r2SCAN meta-GGA run on BaIr2P2 (C2/c) finished: Im ε_inter at ħω = 0.5 eV = 26, Im ε_inter at ħω = 0.75 eV = 23, Im ε_inter at ħω = 1 eV = 16, Im ε_inter at ħω = 1.25 eV = 17, Im ε_inter at ħω = 1.5 eV = 21, Im ε_inter at ħω = 2 eV = 15
r2SCAN meta-GGA run on calcium rhodium silicide Ca2Rh5Si4 (Fmmm) finished: Im ε_inter at ħω = 0.5 eV = 46, Im ε_inter at ħω = 0.75 eV = 27, Im ε_inter at ħω = 1 eV = 22, Im ε_inter at ħω = 1.25 eV = 19, Im ε_inter at ħω = 1.5 eV = 16, Im ε_inter at ħω = 2 eV = 12